Relaxed structures from a DFT study of these cases:
- C on O's site with added H near the interface of amorphous Al2O3 on amorphous InGaZn4O7
- C on O's site near the interface of amorphous Al2O3 on amorphous InGaZn4O7

They can include metastable forms and reference structures, such as a clean host or a free molecule. Learned potentials proposed many of the starting structures, and made any amorphous part.

A periodic cell (Al52CGa11HIn11O154Zn44, charge +7), relaxed in r2SCAN:
274
Lattice="11 0 0 0 11 0 0 0 25.5228" pbc="T T T"
Al 3.66 1.401 0.089
Zn 3.631 4.455 0.146
Zn 0.573 1.369 0.244
O 5.594 4.004 0.205
O 8.592 7.808 0.204
Al 10.687 4.64 0.42
Zn 2.266 7.008 0.439
Zn 5.142 8.693 0.425
Ga 6.686 0.536 0.546
Zn 10.54 7.954 0.459
O 7.027 9.763 0.632
In 7.585 5.856 0.692
O 3.259 8.881 0.828
Zn 8.665 2.314 1.455
O 3.028 5.651 1.508
O 6.054 7.234 1.476
O 4.007 1.873 1.759
O 10.453 1.56 1.884
O 7.792 3.999 2.067
O 0.937 7.624 2.132
O 6.937 1.364 2.167
O 10.865 4.498 2.223
In 7.78 8.483 2.17
In 5.75 3.192 2.253
Zn 4.519 6.532 2.42
Zn 1.4 5.706 2.625
O 8.751 6.628 2.611
Zn 2.435 8.902 2.653
Zn 10.684 10.89 2.814
O 1.699 10.689 3.044
Ga 3.113 0.947 3.09
O 9.554 9.345 3.08
Zn 0.387 2.763 3.2
O 4.872 4.842 3.346
Zn 10.501 7.644 3.481
In 9.006 4.799 3.604
O 3.845 7.903 3.684
Zn 6.348 0.543 3.833
O 7.01 9.575 3.772
O 2.191 2.377 3.91
O 4.417 10.898 3.89
O 5.45 2.419 4.314
O 1.977 5.426 4.506
Zn 5.314 8.928 4.481
O 10.21 3.329 4.75
In 3.469 3.825 4.697
Ga 8.696 9.983 4.749
Zn 5.829 5.665 4.77
O 10.328 0.115 4.87
O 0.977 8.382 4.864
Zn 1.151 10.344 5.005
O 9.949 6.347 5.099
Zn 2.624 7.259 5.064
O 7.617 4.912 5.25
O 7.713 0.456 5.466
O 6.399 7.285 5.553
Zn 4.327 0.399 5.746
In 0.372 4.8 5.765
Zn 9.447 1.621 5.885
Ga 8.171 6.755 5.912
In 6.519 3.068 5.953
O 8.861 8.643 6.098
O 2.445 0.126 6.248
O 4.848 4.505 6.152
O 5.194 9.654 6.361
In 10.812 7.955 6.55
O 1.822 3.559 6.682
Zn 1.51 1.645 6.884
O 3.305 7.561 6.866
O 5.429 1.424 7.045
Zn 6.696 10.748 7.013
Zn 5.26 7.86 7.099
O 8.136 2.604 7.184
Zn 2.883 9.491 7.399
O 10.69 1.434 7.537
O 0.475 6.112 7.476
O 8.533 6.589 7.799
O 0.961 9.102 7.786
Zn 4.636 5.1 7.939
Zn 2.181 6.827 8.244
Zn 0.11 10.73 8.361
Zn 4.146 1.072 8.478
Ga 1.901 3.778 8.545
Zn 6.898 2.1 8.614
Zn 9.711 2.749 8.605
O 5.794 6.728 8.606
Zn 7.222 5.29 8.726
O 2.529 2.062 8.856
O 5.832 3.865 8.916
Zn 10.182 5.568 8.921
In 8.153 8.31 8.908
O 3.854 10.193 8.948
O 7.037 10.154 8.905
O 3.052 5.114 9.015
O 9.551 9.807 9.327
O 8.705 4.334 9.433
O 0.346 3.918 9.512
O 5.531 1.394 9.908
O 8.522 1.797 10.002
O 2.467 7.432 10.053
O 1.126 10.824 10.066
O 10.345 6.902 10.35
Zn 5.473 10.403 10.278
Ga 8.336 10.968 10.276
Zn 5.595 7.307 10.436
Ga 5.242 3.087 10.557
In 2.775 9.443 10.632
In 2.056 1.549 10.85
Zn 10.804 9.591 10.82
O 7.588 7.639 10.882
Zn 3.363 5.371 10.986
Ga 8.341 3.416 11.108
Ga 0.996 7.048 11.066
O 3.567 3.331 11.326
O 4.774 8.841 11.29
O 6.608 3.754 11.582
Zn 0.168 4.209 11.561
O 6.996 10.659 11.645
O 3.196 0.106 11.818
Zn 9.009 6.516 11.768
O 9.524 10.604 11.829
O 4.929 6.135 11.909
O 0.445 2.293 11.993
O 0.975 8.633 11.986
O 9.355 4.637 12.064
O 1.613 5.599 12.08
Zn 7.652 9.009 12.422
Ga 10.1 1.121 12.566
O 8.407 2.034 12.791
Zn 6.359 5.222 12.805
Zn 4.784 7.88 13.011
Ga 6.903 0.902 13.059
O 5.206 1.422 13.206
Zn 3.78 3.112 13.279
Al 3.781 0.422 13.425
O 9.062 7.955 13.373
Zn 10.975 8.459 13.655
Al 2.094 6.099 13.802
O 3.13 7.532 13.938
O 2.703 1.648 14.032
Zn 1.042 2.486 14.136
O 5.614 3.893 14.124
O 6.445 8.36 14.147
O 10.614 1.032 14.31
O 2.876 4.606 14.32
O 7.576 5.802 14.273
Zn 9.012 2.896 14.44
O 4.163 9.973 14.444
O 10.633 3.82 14.489
O 0.59 6.788 14.464
O 7.156 10.84 14.621
Al 7.963 7.493 14.714
O 1.193 9.624 14.753
H 7.391 5.239 15.039
Al 2.806 8.91 15.026
C 5.198 4.05 15.275
Al 5.802 9.799 15.27
Al 0.16 10.854 15.486
O 4.366 3.127 15.772
O 8.056 2.071 15.89
O 9.525 10.188 15.942
Al 8.12 0.318 16.041
O 5.396 5.075 16.004
Al 2.866 4.378 16.136
Al 10.91 4.036 16.177
Al 0.638 6.83 16.209
O 1.52 3.272 16.264
O 2.227 6.049 16.323
O 8.706 7.481 16.382
O 5.316 0.211 16.551
O 3.08 8.446 16.721
O 10.504 5.632 16.783
O 6.389 8.978 16.782
O 0.72 0.55 16.922
Al 4.753 1.794 16.94
O 7.673 4.59 17.123
Al 9.64 8.88 17.114
O 0.34 8.299 17.165
O 10.049 3.091 17.306
Al 1.517 1.935 17.463
Al 8.268 2.862 17.47
Al 3.438 6.71 17.489
Al 8.897 5.824 17.585
O 7.681 0.191 17.782
O 3.243 1.658 17.785
Al 5.951 4.732 17.765
O 5.917 2.836 17.851
O 3.495 4.684 17.887
Al 6.489 7.841 18.127
Al 6.038 10.504 18.055
O 5.224 6.533 18.191
Al 1.855 8.856 18.199
O 7.79 6.775 18.75
O 9.339 9.543 18.72
O 2.529 7.308 18.809
O 1.175 2.942 18.877
O 2.442 10.372 18.902
O 8.774 2.142 19.069
O 9.412 4.837 19.115
Al 10.319 3.237 19.173
O 5.746 9.087 19.157
Al 8.9 0.339 19.266
O 5.243 0.691 19.337
Al 3.382 0.826 19.407
Al 2.564 4.097 19.375
Al 5.55 2.794 19.64
O 6.115 4.551 19.594
O 0.805 8.811 19.847
O 3.772 2.862 20.077
O 1.306 5.246 20.051
Al 5.254 5.963 20.148
Al 10.103 8.806 20.11
Al 8.598 5.893 20.212
O 10.662 0.435 20.253
Al 1.247 10.438 20.432
Al 2.257 6.832 20.463
O 9.682 7.201 20.529
O 7.778 10.964 20.611
O 3.668 5.577 20.671
Al 4.958 8.769 20.711
O 2.439 0.679 20.921
O 10.653 3.145 20.967
Al 6.193 0.538 21.129
O 5.889 7.261 21.13
O 3.284 8.354 21.081
O 5.869 2.263 21.27
Al 0.732 4.434 21.51
Al 10.783 1.552 21.749
O 9.579 9.341 21.704
O 5.224 10.166 21.679
Al 4.147 2.74 21.976
O 8.463 5.711 21.98
O 2.332 3.78 22.16
O 1.851 6.613 22.189
Al 9.138 7.497 22.235
Al 8.462 10.615 22.291
O 0.948 10.217 22.373
O 9.262 1.254 22.564
Al 2.34 0.43 22.716
Al 3.358 5.385 22.665
O 3.966 1.232 22.903
O 4.77 4.191 22.858
Al 2.992 8.139 22.855
O 6.851 0.455 22.973
O 10.841 4.899 22.991
O 7.675 8.061 22.993
O 1.061 1.734 23.057
Al 6.035 7.313 23.14
O 4.268 6.912 23.178
O 10.5 7.622 23.347
O 7.611 3.51 23.382
Al 8.995 4.716 23.356
Al 10.668 9.448 23.47
O 3.258 9.899 23.545
Al 5.038 10.641 23.468
Al 7.929 1.796 23.587
Al 0.836 6.416 23.74
Al 1.681 3.337 23.916
Al 6.101 4.306 24.032
O 8.989 10.059 23.956
O 5.786 8.952 24.109
O 2.316 5.166 24.184
O 6.622 5.968 24.196
O 1.954 7.912 24.285
Al 7.747 8.962 24.602
O 3.09 2.825 24.848
O 5.084 0.451 25.143
O 9.107 4.822 25.142
Al 2.159 9.626 25.099
O 0.433 3.228 25.221
O 0.338 9.622 25.168
O 8.004 1.564 25.299
O 2.212 0.389 25.515
O 0.359 6.2 25.495

A periodic cell (Al52CGa11HIn11O154Zn44, charge +7), relaxed in HSE06:
274
Lattice="11 0 0 0 11 0 0 0 25.5228" pbc="T T T"
Al 3.66 1.367 0.041
Zn 3.622 4.421 0.116
Zn 0.576 1.355 0.189
O 5.578 3.95 0.179
O 8.585 7.79 0.19
Al 10.683 4.623 0.391
Zn 2.264 6.978 0.406
Zn 10.535 7.929 0.407
Zn 5.143 8.676 0.389
Ga 6.691 0.513 0.507
O 7.028 9.742 0.599
In 7.597 5.855 0.667
O 3.253 8.852 0.796
Zn 8.669 2.304 1.412
O 6.066 7.223 1.448
O 3.034 5.632 1.484
O 4.022 1.843 1.714
O 10.467 1.558 1.85
O 6.941 1.354 2.121
O 7.806 3.998 2.052
O 0.936 7.607 2.128
In 7.779 8.481 2.137
In 5.773 3.178 2.207
O 10.864 4.5 2.192
Zn 4.518 6.535 2.382
Zn 1.4 5.698 2.59
O 8.735 6.63 2.604
Zn 2.436 8.892 2.614
Zn 10.699 10.889 2.77
O 9.553 9.355 3.045
O 1.722 10.693 3.02
Ga 3.131 0.951 3.055
Zn 0.38 2.774 3.171
O 4.914 4.847 3.297
Zn 10.489 7.653 3.453
In 8.993 4.811 3.595
O 3.863 7.909 3.663
O 7.021 9.582 3.73
Zn 6.36 0.558 3.805
O 2.218 2.398 3.86
O 4.427 10.927 3.893
O 5.5 2.442 4.276
O 1.991 5.435 4.487
Zn 5.33 8.947 4.463
In 3.495 3.851 4.589
O 10.219 3.371 4.724
Zn 5.862 5.67 4.74
Ga 8.703 10.002 4.697
O 10.338 0.14 4.826
O 0.997 8.417 4.857
Zn 2.634 7.28 5.037
Zn 1.167 10.381 4.965
O 9.942 6.377 5.085
O 7.632 4.94 5.27
O 7.724 0.444 5.452
O 6.399 7.297 5.544
Zn 4.329 0.394 5.747
In 0.378 4.835 5.73
Zn 9.446 1.599 5.878
In 6.51 3.092 5.936
Ga 8.178 6.823 5.907
O 8.889 8.684 6.048
O 4.821 4.507 6.08
O 2.439 0.147 6.254
O 5.23 9.675 6.353
In 10.818 8.01 6.506
O 1.742 3.558 6.691
Zn 1.469 1.651 6.888
O 3.288 7.613 6.854
O 5.438 1.433 7.038
Zn 6.716 10.753 7.019
O 8.139 2.6 7.137
Zn 5.255 7.887 7.085
O 0.441 6.172 7.425
Zn 2.855 9.524 7.397
O 10.676 1.382 7.58
Zn 4.589 5.148 7.848
O 8.507 6.739 7.822
O 0.932 9.108 7.827
Zn 2.119 6.905 8.214
Zn 4.133 1.096 8.469
Ga 1.882 3.788 8.531
Zn 0.125 10.722 8.497
Zn 6.894 2.1 8.564
Zn 9.702 2.773 8.556
Zn 7.201 5.371 8.646
O 5.722 6.728 8.591
O 5.835 3.903 8.763
O 2.512 2.083 8.889
O 2.998 5.181 8.916
Zn 10.167 5.642 8.873
O 3.868 10.21 8.937
In 8.271 8.413 9.027
O 7.098 10.234 8.988
O 8.689 4.406 9.345
O 0.31 3.987 9.449
O 9.595 9.907 9.569
O 5.517 1.477 9.893
O 8.481 1.884 9.987
O 2.413 7.48 10.07
O 1.233 10.855 10.194
O 10.292 6.937 10.345
Zn 5.474 10.508 10.344
Ga 8.328 0.087 10.402
Ga 5.237 3.216 10.403
Zn 5.621 7.336 10.413
In 2.838 9.481 10.629
Zn 3.296 5.614 10.833
In 2.149 1.594 10.929
O 7.552 7.726 10.911
Ga 8.313 3.507 10.983
O 3.549 3.463 11.128
Ga 0.912 7.18 11.079
Zn 10.825 9.913 11.137
O 4.803 8.856 11.287
O 6.594 3.868 11.435
Zn 0.217 4.282 11.453
O 3.531 0.192 11.739
Zn 8.984 6.639 11.803
O 6.97 10.787 11.804
O 4.869 6.152 11.878
O 0.506 2.425 11.952
O 9.364 4.697 11.983
O 9.489 10.96 11.971
O 1.575 5.709 12.071
O 0.944 8.703 12.068
Zn 7.491 9.016 12.519
Ga 10.119 1.466 12.753
Zn 6.299 5.223 12.77
O 8.427 2.308 12.915
Zn 3.41 3.594 12.989
Zn 4.737 7.856 12.999
Ga 7.263 0.916 13.275
Al 3.814 0.451 13.431
O 9.03 7.997 13.381
O 2.791 1.836 13.621
O 5.423 1.459 13.752
Al 2.02 6.191 13.817
Zn 10.939 8.505 13.762
O 5.455 3.667 13.912
Zn 8.92 4.195 13.908
O 3.093 7.587 13.942
O 7.624 5.669 14.077
O 6.396 8.256 14.156
O 10.874 1.015 14.309
Zn 1.136 2.503 14.285
O 2.822 4.717 14.326
C 5.186 2.58 14.431
O 4.168 10.02 14.445
O 10.692 3.87 14.468
O 0.535 6.817 14.517
Al 7.939 7.318 14.67
O 7.226 10.694 14.675
O 1.224 9.632 14.816
Al 2.819 8.928 15.076
H 5.362 5.101 15.317
Al 5.82 9.699 15.334
O 4.549 2.507 15.522
Al 0.196 10.861 15.551
O 7.986 1.957 15.9
O 9.58 10.175 15.972
Al 8.145 0.269 16.12
Al 3.058 4.486 16.136
O 1.655 3.295 16.205
Al 10.973 4.018 16.158
O 4.886 5.141 16.151
Al 0.635 6.793 16.267
O 8.72 7.413 16.32
O 2.231 6.065 16.358
O 5.33 0.022 16.608
O 3.132 8.45 16.745
O 10.491 5.588 16.785
O 6.394 8.823 16.796
O 0.787 0.589 16.941
Al 4.797 1.597 17.038
O 7.587 4.534 17.104
Al 9.632 8.814 17.099
O 0.349 8.271 17.186
O 10.098 3.069 17.255
Al 8.316 2.834 17.355
Al 1.572 1.981 17.458
Al 3.492 6.71 17.485
Al 8.85 5.736 17.551
Al 5.831 4.638 17.69
O 7.687 0.03 17.825
O 3.253 1.588 17.807
O 5.808 2.782 17.862
O 3.474 4.616 17.957
Al 6.064 10.378 18.108
Al 6.499 7.746 18.164
Al 1.861 8.806 18.221
O 5.199 6.515 18.288
O 7.826 6.724 18.736
O 9.382 9.474 18.716
O 2.539 7.264 18.801
O 1.176 2.951 18.861
O 2.418 10.318 18.925
O 8.813 2.06 18.964
Al 10.313 3.179 19.131
O 9.385 4.76 19.083
O 5.798 9 19.203
Al 8.915 0.275 19.251
O 5.221 0.599 19.318
Al 3.368 0.76 19.422
Al 2.556 4.081 19.419
Al 5.51 2.796 19.64
O 6.081 4.51 19.562
O 0.827 8.733 19.887
O 3.746 2.809 20.107
O 1.283 5.23 20.066
Al 5.228 5.914 20.128
Al 10.118 8.735 20.105
Al 8.61 5.832 20.187
O 10.663 0.374 20.253
Al 1.241 10.383 20.443
Al 2.24 6.807 20.456
O 9.694 7.134 20.529
O 7.785 10.931 20.598
O 3.647 5.527 20.683
Al 4.976 8.703 20.734
O 2.426 0.629 20.93
O 10.643 3.091 20.936
Al 6.194 0.494 21.1
O 3.3 8.305 21.078
O 5.853 2.211 21.246
O 5.879 7.185 21.152
Al 0.702 4.387 21.493
Al 10.785 1.505 21.727
O 9.568 9.285 21.686
O 5.227 10.127 21.666
Al 4.139 2.688 21.971
O 8.455 5.66 21.957
O 2.302 3.749 22.148
O 1.853 6.595 22.185
Al 9.131 7.444 22.22
Al 8.469 10.581 22.265
O 0.935 10.183 22.377
O 9.265 1.215 22.546
Al 3.345 5.346 22.642
Al 2.326 0.392 22.72
Al 2.994 8.087 22.843
O 6.853 0.419 22.949
O 3.953 1.192 22.91
O 4.753 4.138 22.856
O 1.047 1.699 23.046
O 10.826 4.863 22.974
O 7.674 7.997 22.99
Al 6.033 7.253 23.123
O 4.263 6.862 23.189
Al 8.982 4.684 23.34
O 10.49 7.581 23.337
O 7.607 3.471 23.369
Al 10.658 9.405 23.447
Al 5.034 10.601 23.443
O 3.259 9.854 23.523
Al 7.928 1.757 23.555
Al 0.832 6.381 23.715
Al 1.664 3.316 23.889
O 8.982 10.018 23.927
Al 6.095 4.26 24.016
O 5.79 8.912 24.079
O 2.304 5.136 24.166
O 6.619 5.917 24.192
O 1.943 7.884 24.264
Al 7.737 8.926 24.571
O 3.055 2.792 24.838
O 5.086 0.411 25.118
O 9.101 4.806 25.125
O 0.332 9.592 25.143
Al 2.153 9.592 25.063
O 0.415 3.213 25.189
O 8.01 1.535 25.265
O 2.21 0.356 25.469
O 0.36 6.179 25.475

A periodic cell (Al52CGa11HIn11O154Zn44, charge +7), relaxed in HSE06:
274
Lattice="11 0 0 0 11 0 0 0 25.5228" pbc="T T T"
Zn 2.457 6.844 0.124
Al 3.728 1.387 0.168
O 5.769 4.077 0.227
Zn 3.775 4.396 0.221
Zn 5.204 8.663 0.206
O 2.288 0.4 0.28
Zn 0.679 1.467 0.257
O 8.926 7.968 0.343
O 7.008 9.666 0.288
Ga 6.731 0.464 0.417
Al 10.707 4.745 0.37
Zn 10.798 8.021 0.687
O 3.321 8.812 0.731
In 7.455 5.636 0.769
O 6.038 7.248 1.258
Zn 8.747 2.14 1.432
O 3.097 5.679 1.466
O 4.175 1.853 1.796
O 10.544 1.499 1.865
O 7.003 1.174 2.073
O 7.925 3.773 2.097
In 7.81 8.382 2.091
O 10.896 4.575 2.165
O 0.999 7.65 2.23
In 5.925 3.071 2.313
Zn 4.599 6.554 2.364
Zn 1.457 5.742 2.549
O 8.284 6.408 2.583
Zn 2.588 8.851 2.598
Zn 10.793 10.822 2.787
O 9.632 9.24 3.014
Ga 3.177 0.9 3.068
Zn 0.408 2.791 3.137
O 1.803 10.603 3.078
O 5.016 4.815 3.196
In 9.047 4.755 3.592
O 7.07 9.513 3.633
Zn 10.724 7.75 3.697
O 3.938 7.867 3.688
Zn 6.424 0.526 3.846
O 2.256 2.384 3.765
O 4.488 10.919 3.909
O 5.702 2.421 4.339
O 2.031 5.428 4.432
In 3.517 3.851 4.458
Zn 5.429 8.895 4.493
Ga 8.75 9.915 4.641
O 10.288 3.332 4.693
Zn 5.933 5.627 4.691
O 10.382 0.06 4.776
O 10.022 6.308 4.959
Zn 1.202 10.304 5.02
Zn 2.733 7.217 5.1
O 1.075 8.346 5.054
O 7.699 4.906 5.293
O 7.767 0.325 5.409
O 6.457 7.253 5.53
In 0.458 4.768 5.699
Zn 4.356 0.334 5.777
Ga 8.247 6.76 5.834
Zn 9.465 1.467 5.883
O 4.722 4.582 5.924
O 8.978 8.589 5.942
In 6.553 3.143 6.084
O 2.477 0.054 6.29
O 5.279 9.627 6.348
O 1.847 3.48 6.632
In 10.807 7.859 6.67
Zn 1.516 1.581 6.899
O 3.396 7.518 6.921
Zn 6.738 10.792 7.007
O 5.418 1.394 7.064
Zn 5.333 7.821 7.095
O 8.22 2.397 7.174
O 0.561 6.019 7.438
Zn 2.909 9.434 7.425
O 10.725 1.217 7.505
O 8.762 6.693 7.707
Zn 4.436 4.7 7.767
O 1.012 8.931 7.914
O 6.127 3.949 8.114
Zn 2.207 6.827 8.275
Zn 0.111 10.568 8.396
Zn 4.138 1.067 8.504
Zn 9.723 2.65 8.51
Ga 1.814 3.731 8.48
Zn 7.28 5.418 8.473
Zn 6.863 2.204 8.685
O 6.207 7.113 8.693
O 2.506 2.04 8.872
Zn 10.228 5.479 8.932
In 8.088 8.282 8.944
O 7.097 10.224 8.918
O 3.05 5.017 8.993
O 3.883 10.164 8.976
O 0.207 3.756 9.275
O 8.613 4.429 9.406
O 9.545 9.733 9.449
O 5.516 1.391 9.919
O 8.518 1.823 10.011
O 2.484 7.391 10.117
O 1.142 10.736 10.085
Zn 5.539 10.342 10.23
Ga 8.353 10.998 10.263
O 10.368 6.749 10.41
Zn 5.681 7.345 10.534
In 2.808 9.428 10.642
In 1.905 1.54 10.809
Zn 3.429 5.263 10.945
Ga 8.268 3.475 10.951
O 7.663 7.721 10.986
Zn 10.818 9.635 10.958
Ga 0.997 7.011 11.095
Ga 5.175 2.447 11.338
O 3.485 3.229 11.428
O 6.505 3.698 11.422
O 4.776 8.874 11.365
Zn 8.946 6.467 11.742
O 7.051 10.665 11.689
O 3.108 0.15 11.817
O 4.917 6.134 11.894
O 9.527 10.69 11.91
O 0.391 2.279 12.016
O 9.183 4.581 12.122
O 0.901 8.549 12.087
O 1.605 5.583 12.153
Zn 0.096 4.237 12.275
Zn 8.034 9.133 12.355
Ga 10.005 1.238 12.73
Zn 6.307 5.114 12.774
O 5.281 1.363 12.927
O 8.365 2.1 12.978
Zn 4.797 7.849 13.053
Ga 7.023 0.851 13.162
Zn 3.377 3.37 13.345
Al 3.791 0.443 13.37
O 8.995 7.941 13.516
Al 2.035 6.172 13.828
Zn 10.931 8.385 13.785
O 5.249 3.894 13.975
O 3.11 7.553 13.979
O 2.825 1.67 14.105
Zn 8.639 3.837 14.134
Zn 1.067 2.29 14.233
O 10.755 3.838 14.192
O 7.569 5.574 14.154
O 10.704 0.919 14.362
O 4.132 10.022 14.445
O 2.702 4.715 14.462
O 6.228 8.136 14.539
O 0.581 6.748 14.622
Al 7.837 7.221 14.696
O 7.068 10.783 14.71
O 1.165 9.574 14.868
C 5.484 3.199 14.994
Al 2.778 8.923 15.046
O 6.557 2.653 15.283
Al 5.692 9.732 15.35
H 5.139 6.031 15.476
Al 0.107 10.773 15.569
O 4.427 3.015 15.801
Al 10.66 3.804 15.92
O 9.537 9.932 15.915
O 9.126 2.981 16.111
O 1.39 3.22 16.215
Al 2.954 4.417 16.192
Al 7.971 10.625 16.206
O 4.712 5.681 16.264
Al 0.585 6.573 16.361
O 8.648 7.285 16.377
O 5.226 0.087 16.671
O 10.372 5.345 16.729
O 2.159 5.949 16.689
O 3.124 8.482 16.73
O 6.832 9.245 16.908
O 0.573 0.52 17.023
Al 4.734 1.727 17.014
Al 9.651 8.636 17.106
O 7.37 4.663 17.209
O 0.316 8.077 17.27
Al 1.478 1.892 17.409
Al 7.883 2.841 17.367
Al 3.547 6.83 17.437
Al 8.759 5.719 17.515
O 7.695 0.583 17.656
O 3.178 1.645 17.805
Al 5.639 4.84 17.758
O 5.972 2.748 17.896
O 3.675 4.437 17.961
Al 6.643 7.938 18.243
Al 6.112 10.66 18.186
Al 1.867 8.824 18.276
O 5.289 6.711 18.396
O 9.246 9.564 18.578
O 9.064 2.299 18.735
O 1.038 2.956 18.744
O 7.93 6.86 18.811
O 2.704 7.381 18.904
O 2.492 10.356 18.957
O 9.425 4.829 19.069
Al 9.03 0.52 19.161
O 5.827 9.193 19.186
O 5.209 0.777 19.332
Al 2.514 3.973 19.279
Al 3.359 0.845 19.442
Al 10.376 3.341 19.362
Al 5.477 2.888 19.642
O 6.016 4.59 19.571
O 0.709 8.95 19.747
O 1.443 5.185 19.97
Al 10.012 8.777 19.972
O 3.701 2.831 20.09
O 10.614 0.567 20.176
Al 5.331 6.049 20.215
Al 8.752 5.955 20.193
O 7.791 0.257 20.428
Al 1.145 10.534 20.358
Al 2.428 6.768 20.533
O 9.915 7.16 20.556
Al 4.978 8.842 20.733
O 3.801 5.617 20.836
O 2.284 0.807 20.876
Al 6.22 0.676 21.095
O 10.806 3.244 21.066
O 5.959 7.376 21.196
O 5.848 2.373 21.253
O 3.364 8.318 21.281
O 9.174 9.299 21.401
Al 0.85 4.658 21.599
O 5.16 10.345 21.562
Al 10.88 1.604 21.793
O 8.396 5.868 21.931
Al 4.112 2.81 21.966
O 1.715 6.303 22.11
Al 8.513 10.737 22.15
O 2.379 3.757 22.236
Al 9.081 7.634 22.186
O 0.766 10.412 22.254
O 9.295 1.349 22.468
Al 2.289 0.521 22.658
Al 3.388 5.346 22.724
O 3.935 1.291 22.812
O 6.917 0.496 22.869
O 4.789 4.14 22.936
O 10.736 5.034 23.007
Al 6.079 7.292 23.137
Al 3.474 8.311 23.096
O 1.083 1.766 23.181
O 10.504 7.797 23.235
O 7.673 8.138 23.216
O 4.338 6.737 23.285
O 7.666 3.55 23.352
Al 8.909 4.9 23.385
Al 4.935 10.776 23.355
Al 7.993 1.846 23.53
Al 10.846 9.53 23.525
Al 0.769 6.545 23.646
O 3.091 10.139 23.564
O 5.199 8.914 23.723
O 9.195 10.159 23.79
Al 1.765 3.374 23.991
Al 6.157 4.306 24.001
O 6.781 5.931 24.111
O 2.041 7.959 24.097
O 2.396 5.154 24.257
Al 8.212 8.992 24.661
O 3.144 2.796 24.932
O 5.108 0.477 25.049
O 8.054 1.513 25.218
O 0.474 3.312 25.234
O 9.1 4.926 25.17
O 0.456 9.668 25.188
Al 2.227 9.713 25.157
O 0.432 6.297 25.424
